First-principles data

[HSE06 ΔSCF on r²SCAN+rVV10 geometries] bare anatase TiO2(101), surface Ti atom (bonded to 5 O, and to C of the adsorbate; 0.7 Å below the adsorbate-free surface's top heavy atom) beside intact adsorbed AlMe3, coverage 0.86 per nm² (remark: its lab check passed, but had no case like this; its calibration, in a metal, may not carry over; less sure, as electrons probably drifted into a level that the hole pulls down; less sure for a transition metal in a compound): core-level Ti 2p3/2 binding energy (from the vacuum level of the adsorbate-free surface, calibrated to one measured line) = 463.52 eV
[PBEsol ΔSCF on r²SCAN+rVV10 geometries] pristine TiN(100), surface Ti atom (bonded to 5 N, and to Si of the adsorbate; 0.1 Å below the adsorbate-free surface's top heavy atom) beside reacted SiI4 (split into I3Si (on Ti) and I (on Ti)), at a coverage of 0.86/nm² (remark: its lab check passed, but had no case like this; its calibration, in a metal, may not carry over; other products may be lower): core-level Ti 2p3/2 binding energy (from the Fermi level, calibrated to one measured line) = 454.71 eV